Calculated properties

compound; system; functional; shortest H-bond distance r(H···N), surface O-H donor [Å]; largest Δr(Si–N) upon adsorption [Å]; largest Δr(C–N) upon adsorption [Å]; largest Δr(Si–H) upon adsorption [Å]
SiH3(NMe2) adsorbed on α-cristobalite SiO2(101) with 4.9 single silanols per nm²; molecularly adsorbed at 0.61 per nm²; r2SCAN+rVV10; 1.67; 0.036; 0.018; -0.016